First-principles data

BiTeU [P4/nmm] | r2SCAN+rVV10 | C11: 105 GPa | C12: 65.7 GPa | C13: 27.6 GPa | C33: 106 GPa | C44: 32.3 GPa | C66: 63.7 GPa
Cu3Ag4 [I4/mmm] | r2SCAN | C11: 157 GPa | C12: 89.1 GPa | C13: 114 GPa | C33: 134 GPa | C44: 56.8 GPa | C66: 40.9 GPa
Ir3Mg2NiSi4 [P-4m2] | r2SCAN | C11: 207 GPa | C12: 134 GPa | C13: 142 GPa | C33: 301 GPa | C44: 51.1 GPa | C66: 71.4 GPa
AuBiSrTe3 [P21/m] | r2SCAN+rVV10 | C46: -0.3 GPa